Simulation summary

1. bare, unpassivated (001) surface of the monoclinic polymorph of HfO$_{2}$, surface Hf atom (bonded to 5 O, and to Cl of the adsorbate; 0.9 Å below the adsorbate-free surface's top heavy atom; Hf-O 1.97 to 2.45 Å, Hf-adsorbate Cl 2.76 Å; one of 2 alike) beside reacted Si2Cl6 (split into Cl4Si2 (on O) and 2 × Cl (on Hf)), coverage 0.95 per nm²: HSE06 ΔSCF on r2SCAN+rVV10 geometries (remark: its lab check passed, but had no case like this; the surface is metastable, as it has a lower form; other products may be lower; less sure for a transition metal in a compound) Hf 4f7/2 CLS relative to the substrate component -0.30 eV